Formula & Symmetry & Case & Method & Remark & Result \\
\hline
Ni$_{3}$Si & Pm$\bar{3}$m & vacancy-mediated indium diffusion, starting from In_Ni + V_Ni, lowest-energy pair with In moved to the Si site & RPBE on r2SCAN geometries & the same calculation in r2SCAN missed its lab check; an upper bound & E$_{a}$ for diffusion at constant c$_{v}$ 0.60 eV \\
SiH(OH)$_{2}$-GeH$_{3}$ + HF$_{2}$⁻ + NH$_{4}$⁺ reaction (aqueous, Si-Ge cleavage, SiGe cluster model) & - & extra explicit H2O: 3, etchant: 1 mol/L, preassociated, mechanism: associative & ωB97M-V/SMD//B3LYP-D4 & this method missed its lab check & free energy of the pre-reaction complex with respect to the isolated reactants at 25 °C 20.5 kJ mol⁻¹; free energy of the Si–F bond-forming transition state TS1 relative to the isolated reactants at 25 °C 52.6 kJ mol⁻¹; G$_{rel}$ of the 1st intermediate (adduct, T = 25 °C, referenced to separated reactants) 29.3 kJ mol⁻¹; Gibbs energy at 25 °C of the second transition state, where the silicon–germanium bond breaks, referenced to infinitely separated reactants 46.7 kJ mol⁻¹; free energy of intermediate 2, with the bond cleaved and a new group on the centre, relative to the isolated reactants at 25 °C 20.6 kJ mol⁻¹; product-complex free energy at 25 °C, referenced to the free reactants -97.2 kJ mol⁻¹ \\
clean AlN(10$\bar{1}$0) surface & - & ordered monolayer of the thiol C11H24OS (R-SH → RS* + H*, R = 11-hydroxyundecyl, H* on a surface anion), 4.32 molecules/nm², 2 per cell & rev-vdW-DF2 & not checked against measurements & SAM formation energy per molecule vs the unfunctionalized surface and gas-phase precursor (negative if exothermic) -3.92 eV; grafting energy per unit area from the vapour onto the ungrafted surface (negative = favourable) -16.9 eV/nm² \\
polar orthorhombic (Pca21) HfO$_{2}$ with La on 12.5% of the cation sites and Mo on 6.25% of the cation sites & - & zero stress, one Hf$_{26}$La$_{4}$Mo$_{2}$O$_{64}$ special quasirandom structure (SQS) & LDA & - & mean static k value at fixed strain 25.7; static k value along the long a-axis at fixed strain 21.1; low-frequency dielectric constant along [010], clamped cell 29.1; static relative permittivity ε$_{r}$ along the polar c-axis at constant strain 26.8 \\
Si$_{4}$O$_{5}$N$_{2}$-on-silicon system with (001) substrate orientation & - & N atom (bonded to 3 Si at 1.69 to 1.75 Å; 4.0 Å from the defect's centre; 0.4 Å into the amorphous Si4O5N2 from the interface) at a regular Si-Si bond with added 2 H (charge 0; 1.0 Å into the Si from the interface) in a stack & HSE & one small model of the interface; a bond of the stack has broken & ground-state N partial charge from intrinsic atomic orbitals -1.15 e \\
monoclinic ZrO$_{2}$ & P2$_{1}$/c & N$_{O}$–Ge$_{Zr}$ pair, charge 0, spin 1/2, on the O site with 3 Zr at a mean 2.09 Å, about C1 symmetry, nucleus: O with 3 Zr at 2.03 to 2.17 Å, 3.01 Å from the atom with the most spin & HSE & this charge is never the stable one & oxygen-17 hyperfine interaction tensor eigenvalue closest to zero -1.17 MHz; ¹⁷O A-tensor eigenvalue of intermediate magnitude -1.42 MHz; ¹⁷O principal hyperfine coupling constant (largest in magnitude) -10.4 MHz; core spin-polarisation contribution to A$_{iso}$(¹⁷O) 2.40 MHz \\
cassiterite (SnO$_{2}$) & - & Pd$_{Sn}$ center, spin-polarized, total moment 1 μB at charge state +1 and 0 μB at charge state 0 & HSE06 + one-dimensional multiphonon theory & other routes probably dominate; depends on where the coupling is taken; such values missed their lab check badly, and real capture can be far faster & electron capture cross-section σ$_{n}$ at 300 K via direct multiphonon emission, defect charge q = +1 before capture 5.4e-23 cm²; electron capture cross-section σ$_{n}$ at 150 K via direct multiphonon emission, defect charge q = +1 before capture 4.2e-24 cm²; electron capture cross-section σ$_{n}$ at 450 K via direct multiphonon emission, defect charge q = +1 before capture 6.3e-22 cm²; direct multiphonon rate coefficient for electron capture at T = 300 K into the defect with initial charge q = +1 1.3e-15 cm³/s; E$_{σ}$ for electron capture near 300 K, initial charge state q = +1 0.14 eV; σ$_{p}$ (direct multiphonon, 300 K, q = 0) 1e-18 cm² \\
bare Cu(111) surface & - & surface Cu atom (bonded to 9 Cu, and to F of the adsorbate; 0.1 Å above the adsorbate-free surface's top heavy atom; one of 7 alike) beside the adsorbed product of the step MoF6 → MoF5* + F*, surface concentration Γ = 1.14 nm⁻² & r2SCAN ΔSCF on r2SCAN+rVV10 geometries & its lab check passed, but had no case like this; may be in another magnetic state; the product may have lower forms & Cu 2p3/2 binding energy (referenced to the Fermi level, calibrated to one measured line) 931.92 eV; ΔE$_{B}$(Cu 2p3/2) relative to the substrate line -0.88 eV; initial-state component of the Cu 2p3/2 binding energy shift with respect to the substrate line -0.50 eV; final-state relaxation term in BE(Cu 2p3/2) − BE(substrate Cu 2p3/2) -0.38 eV \\
HfSi$_{2}$ & Cmcm & C49 phase (c < a < b setting), (010)[001] shear, remaining stress components relaxed to zero & r²SCAN & - & bond distance r_Hf–Si (bond with the largest elongation, shear strain 0%) 2.785 Å; bond distance r_Hf–Si (bond with the largest elongation, shear strain 1.4%) 2.800 Å; bond distance r_Hf–Si (bond with the largest elongation, shear strain 3.5%) 2.825 Å; bond distance r_Hf–Si (bond with the largest elongation, shear strain 7%) 2.875 Å; bond distance r_Hf–Si (bond with the largest elongation, shear strain 10.5%) 2.936 Å; bond distance r_Hf–Si (bond with the largest elongation, shear strain 14%) 3.028 Å \\
Si & - & V$_{Si}$–Te$_{Si}$ pair, charge 0, spin 1, about C3v symmetry, nucleus: Si with 4 Si at 2.35 to 2.37 Å, 2.37 Å from the atom with the most spin, mean of 6 alike & HSE & the ground state is unsure & net unpaired spin inside the atomic Voronoi polyhedron 0.046 electrons; atomic s spin population ρ$_{s}$ (PAW sphere) 0.002 electrons; integrated p spin density inside the atomic PAW sphere 0.012 electrons; d-orbital spin population in the atom's PAW sphere 0.003 electrons \\
amorphous In-Ga-Zn oxide (In:Ga:Zn = 1:1:4) & - & O atom (bonded to 1 In, 1 Ga and 2 Zn; 3.49 Å from the defect) at interstitial H (charge +1; as a hydroxyl; nearest metals Zn at 2.4 Å, Zn at 2.4 Å, Zn at 2.4 Å, Zn at 2.6 Å and In at 2.7 Å) & HSE06 on r2SCAN geometries & such values missed their lab check; a learned potential made the glass; includes a lasting rearrangement of the glass & nuclear quadrupole coupling constant C_Q of ¹⁷O 1.16 MHz \\
the gas-phase protolysis Si(CH3)3(N(CH3)2) + HBr → SiBr(CH3)2(N(CH3)2) + CH4 & - & - & ωB97X-D3(BJ) & - & length of the newly formed Si–Br bond in the first product 2.26 Å; Mayer bond order of the new Si-Br bond in the first product 1.05; Si Hirshfeld charge (first product) 0.39 e; newly formed H–C bond distance in product 2 1.10 Å; Mayer bond order of the new H-C bond in the second product 1.00 \\